Computed values

Task: estimate the DFT-LDA result for a (11$\bar{2}$0)-oriented surface of rhombohedral Mg1 N2 Si1 in R$\bar{3}$m (8.5 Å film) (remark: doubtful: it includes the strain energy of another functional's geometry).
Answer: surface energy 2.73 J/m²

Q: What does SevenNet-l3i5 (machine-learned potential) give for Al-site Ga (site 1 of 4) in orthorhombic Al5 Nb3 in Pmmm (1 in 20)?
A: The substitution energy is 0.02 eV.

Q: What does WC give for a (11$\bar{2}$0)-oriented surface of 2H-Ag (4.4 Å film) (remark: doubtful: it includes the strain energy of another functional's geometry)?
A: The surface energy is 1.16 J/m².
In the lab, Ag (phase not stated) shows a mean surface energy of 1.12 J/m² (at melting point).

Task: estimate the HSE03 result for a (001)-oriented surface of monoclinic ordered Hf$_{0.5}$Zr$_{0.5}$O$_{2}$ in P2$_{1}$/c (5.4 Å film).
Answer: calculated smallest direct gap 4.813 eV